Q: What does hybrid DFT (HSE06) give for an Hf atom in an interstitial position near the boundary between monoclinic HfO2(001) and amorphous SiO2 (1.1 Å into the amorphous SiO2 from interface 2, bonded to 5 O at charge +4, bonded to 6 O at charge -2) (remark: one site in one model; one charge is only metastable; includes a wider rearrangement of the stack; the defect moves or rebonds away from this site; this method missed its lab check)?
A: The transition level above valence band of monoclinic HfO2 (0/-1) is 5.77 eV, the transition level below conduction band of monoclinic HfO2 (0/-1) is -0.09 eV, the transition level above valence band of amorphous SiO2 (0/-1) is 6.38 eV and the transition level below conduction band of amorphous SiO2 (0/-1) is 1.09 eV.